DFT results

According to DFT-r2SCAN, Y₃ScGe₈ (C222) has a mean separation ⟨d⟩ between scandium and its 12 closest neighbors of 3.181 Å. According to DFT-r2SCAN, MgZrSc₅Sn (Amm2) has a mean separation ⟨d⟩ between scandium and its 12 closest neighbors of 3.205 Å. According to DFT-r2SCAN, Mg6Zr3Sc5 (Amm2) has a mean separation ⟨d⟩ between scandium and its 12 closest neighbors of 3.209 Å. According to DFT-r2SCAN, Mg₆ZrSc₇ (Amm2) has a mean separation ⟨d⟩ between scandium and its 12 closest neighbors of 3.233 Å.